Formula, System, Functional, Remark, Result
aminated (001) facet of monoclinic HfO2 with bridge sites occupied by NH2 at 3.8 groups/nm² and OH at 3.8 groups/nm², "HfCl4 adsorbed on a full inhibitor layer of butanethiol (bound by BuSH + NH2* → C4H9S* + NH3; 3.8 per nm²), 1.06 nm² surface unit cell", optB88-vdW//r2SCAN+rVV10, not checked against measurements; the slab has a lower form, non-dissociative adsorption energy (negative if bound) -0.46 eV
amorphous InGaZnO4 with 6.9 OH per 100 Å² of surface, "tricarbonyl(2,3-dimethylbutadiene)ruthenium adsorbed, 1.16 nm² surface unit cell", transition-state theory on ωB97M-V//r2SCAN+rVV10, not checked against measurements; one patch of a glass that a learned potential made; the slab has a lower form, "E_a(molecular desorption, 250 °C) in the Arrhenius rate law 0.81 eV; decadic logarithm of the molecular desorption rate constant in s⁻¹ at 150 °C 8.3; decadic logarithm of the molecular desorption rate constant in s⁻¹ at 250 °C 10.2; decadic logarithm of the molecular desorption rate constant in s⁻¹ at 350 °C 11.4; decadic logarithm of the molecular desorption rate constant in s⁻¹ at 450 °C 12.3"
amorphous SiO2 with 4.1 OH per nm², "H2O adsorbed on a full inhibitor layer of butyl(dimethylamino)dimethylsilane (bound by SiMe2(nBu)(NMe2) + H* → SiC6H15* + C2H7N; 2.1 per nm²), 1.45 nm² cell, gas at 10 Pa", transition-state theory on optB88-vdW//r2SCAN+rVV10, r2SCAN+rVV10 missed its lab check on layers' densities and losses; one patch of a glass that a learned potential made; the slab has a lower form, "log10(θ) at adsorption-desorption equilibrium for the intact molecule, 250 °C, reactions ignored -8.3"
clean (110) facet of Cu, "HfCl4 adsorbed on a full inhibitor layer of (dimethylamino)trimethylsilane (bound by SiMe3(NMe2) → SiC5H14N* + ½ H2; 1.9 per nm²), 1.08 nm² surface unit cell", optB88-vdW//r2SCAN+rVV10, not checked against measurements, non-dissociative adsorption energy (negative if bound) -0.98 eV
amorphous Al2O3 with 7.2 OH per 100 Å² of surface, "reaction O-[C3H9Si]* + AlMe2(OiPr) → O-AlMe(OiPr)* + [C3H9Si]Me (AlMe2(OiPr) = isopropoxodimethylaluminium) at a full inhibitor layer of (dimethylamino)trimethylsilane (bound by SiMe3(NMe2) + H* → SiC3H9* + C2H7N; 2.7 per nm²), 1.11 nm² periodic slab, gas held at 10 Pa", transition-state theory on r2SCAN+rVV10, not checked against measurements; one patch of a glass that a learned potential made; the slab has a lower form; with estimated vibrations, "base-10 logarithm of the per-site net rate in s⁻¹ at 150 °C, assuming no competing reactions -6.9; base-10 logarithm of the per-site net rate in s⁻¹ at 250 °C, assuming no competing reactions -6.5; base-10 logarithm of the per-site net rate in s⁻¹ at 350 °C, assuming no competing reactions -6.2"
amorphous MoO3 with 4.1 OH per nm² (a model of molybdenum's native oxide), "reaction C4H10O3P* + H2 → BuPO3H2 + H* at a full inhibitor layer of butylphosphonic acid (bound by BuPO3H2 + OH* → PC4H10O3* + H2O; 3.4 per nm²), 1.46 nm² cell", ωB97M-V//r2SCAN+rVV10, r2SCAN+rVV10 missed its lab check on layers' densities and losses; one patch of a glass that a learned potential made; the reference surface relaxed to a lower form, ΔE_rxn (separated reactants → separated products) 1.87 eV
clean (110) facet of W, "reaction Mo(NMe2)4 → C8H23MoN4* + H* (by C-H scission; Mo(NMe2)4 = tetrakis(dimethylamido)molybdenum) at a full inhibitor layer of butanethiol (bound by BuSH → C4H9S* + ½ H2; 6.1 per nm²), less one molecule per cell,, 1.48 nm² surface unit cell", r2SCAN+rVV10, "not checked against measurements; from a constrained structure, not a true saddle; the reference layer relaxed to a lower form", "E_TS relative to the separated reactants 3.49 eV; activation barrier from the adsorbed state 4.06 eV; E_TS(inhibited) − E_TS(uninhibited), each at its best site 7.88 eV"
uncovered Ru(0001) versus uncovered amorphous Al2O3, "initial uptake of tricarbonyl(trimethylenemethane)ruthenium with no inhibitor, precursor partial pressure 10 Pa", transition-state theory on r2SCAN+rVV10 (no better than guessing on published processes), "this method missed its lab check on sticking probabilities; first steps on ideal surfaces, not a film's selectivity; one patch of a glass that a learned potential made; the limits are for a further step that takes 1 s or no time; this approach missed its lab check on selectivity; uptake on Ru(0001) may be too high", lower bound of log₁₀(r_A/r_B) with A = Ru(0001) and B = bare Al2O3 at 150 °C 0.0; lower bound of log₁₀(r_A/r_B) with A = Ru(0001) and B = bare Al2O3 at 250 °C 0.3; lower bound of log₁₀(r_A/r_B) with A = Ru(0001) and B = bare Al2O3 at 350 °C 0.9; maximum estimated log10 of the Ru(0001) to bare Al2O3 uptake-rate ratio at 150 °C 4.6; maximum estimated log10 of the Ru(0001) to bare Al2O3 uptake-rate ratio at 250 °C 4.4; maximum estimated log10 of the Ru(0001) to bare Al2O3 uptake-rate ratio at 350 °C 4.2
"amorphous WO3 with 4.1 OH per nm² (a model of tungsten's native oxide), carrying the product of Ru(PhEt)(Et-chd) → Ru(PhEt)* + Et-chd", "reaction Ru(PhEt)* + H2 → Ru(H2)* + PhEt, 1.46 nm² periodic slab, gas held at 10 Pa", transition-state theory on rev-vdW-DF2//r2SCAN+rVV10, not checked against measurements; a lower path may exist; a spin crossing wasn't calculated; its electronic state is in doubt; one patch of a glass that a learned potential made; the adsorbed product is no minimum; the precursor's own reaction is doubtful; the products lie above the transition state; the saddle covers only an earlier part of the step, "base-10 logarithm of the per-site net rate in s⁻¹ at 150 °C, assuming no competing reactions -17.4; base-10 logarithm of the per-site net rate in s⁻¹ at 250 °C, assuming no competing reactions -12.5; base-10 logarithm of the per-site net rate in s⁻¹ at 350 °C, assuming no competing reactions -9.2; base-10 logarithm of the per-site net rate in s⁻¹ at 450 °C, assuming no competing reactions -6.8"
clean (110) facet of Mo, "reaction InCp → C5H4In* + H* (by C-H scission; InCp = (cyclopentadienyl)indium) at a full inhibitor layer of butanethiol (bound by BuSH → C4H9S* + ½ H2; 5.9 per nm²), 1.54 nm² periodic slab, gas held at 10 Pa", transition-state theory on optB88-vdW//r2SCAN+rVV10, "not checked against measurements; from a constrained structure, not a true saddle; the inhibitors move aside, over an unknown barrier; the top may be a constrained point on the way into the layer; with estimated vibrations", "log10 k_fwd (k_fwd in s⁻¹, adsorbed reactant) at 250 °C -19.6"
hydroxylated hexagonal La2O3(0001) (10.0 OH/nm²), "reaction MoO2Cl2 → MoO2Cl* + Cl* at a full inhibitor layer of aniline (bound by aniline + OH* → C6H6N* + H2O; 3.3 per nm²), less one molecule per cell,, 1.20 nm² surface unit cell", optB88-vdW//r2SCAN+rVV10, "not checked against measurements; from a constrained structure, not a true saddle; the slab has a lower form; the surface has many forms, and lower ones may exist", "E_TS relative to the separated reactants -1.30 eV; activation barrier from the adsorbed state 0.34 eV; E_TS(inhibited) − E_TS(uninhibited), each at its best site 1.53 eV"
hydrogen-passivated Si0.5Ge0.5(100)-(2×1) surface with a single H on every dimer atom, "reaction Si-H* + HfCp(NMe2)3 → Si-Hf(C5H5)(NMe2)2* + HNMe2 (HfCp(NMe2)3 = (cyclopentadienyl)tris(dimethylamido)hafnium), 1.22 nm² periodic slab, gas held at 10 Pa", transition-state theory on rev-vdW-DF2//r2SCAN+rVV10, this method missed its lab check on sticking probabilities; one random arrangement of the alloy; with estimated vibrations, "log10 k_fwd (k_fwd in s⁻¹, adsorbed reactant) at 250 °C 7.4"
bare TiN(100), "reaction RuO4 → RuO3* + O* at a full inhibitor layer of methanethiol (bound by MeSH → CH3S* + ½ H2; 6.2 per nm²), 1.78 nm² cell, gas at 10 Pa", transition-state theory on optB88-vdW//r2SCAN+rVV10, "not checked against measurements; from a constrained structure, not a true saddle; includes a rearrangement of the surface; with estimated vibrations", log10(k_−1/s⁻¹) for the reverse step at 250 °C 12.4
"Cu2O(100) with 5.6 bridging OH per nm² (a model of copper's native oxide), carrying the product of O-H* + MoO2(acac)2 → O-MoO2(acac)* + Hacac", "reaction MoO2(acac)* + H2 → MoHO2* + Hacac, 1.43 nm² periodic slab, gas held at 10 Pa", transition-state theory on r2SCAN+rVV10, not checked against measurements; the precursor's own reaction is doubtful, "base-10 logarithm of the per-site net rate in s⁻¹ at 150 °C, assuming no competing reactions -10.8; base-10 logarithm of the per-site net rate in s⁻¹ at 250 °C, assuming no competing reactions -8.0; base-10 logarithm of the per-site net rate in s⁻¹ at 350 °C, assuming no competing reactions -6.2; base-10 logarithm of the per-site net rate in s⁻¹ at 450 °C, assuming no competing reactions -4.9"
clean (0001) facet of Ru, "reaction HfCl4 → HfCl3* + Cl* at a full inhibitor layer of butylsilane (bound by SiH3(nBu) → SiC4H10* + H2; 6.3 per nm²), less one molecule per cell,, 1.57 nm² surface unit cell", optB88-vdW//r2SCAN+rVV10, "not checked against measurements; the inhibitors move aside, over an unknown barrier; the reference layer relaxed to a lower form; the top may be a constrained point on the way into the layer", "E_TS relative to the separated reactants 2.17 eV; E_TS(inhibited) − E_TS(uninhibited), each at its best site 4.41 eV"
w-CoO(0001) with a bridging OH density of 5.7 × 10¹⁴ cm⁻² (Co native oxide model), "reaction Mo(C6H6)2 → Mo(C6H6)* + C6H6, 1.40 nm² periodic slab, gas held at 10 Pa", transition-state theory on HSE06-D3(BJ)//r2SCAN+rVV10, r2SCAN+rVV10 missed its lab check on sticking probabilities; a lower path may exist, "Arrhenius E_a of the reaction from the adsorbed state at 250 °C 1.06 eV; log10 k_fwd (k_fwd in s⁻¹, adsorbed reactant) at 250 °C 2.7; log10(k_−1/s⁻¹) for the reverse step at 250 °C 10.7"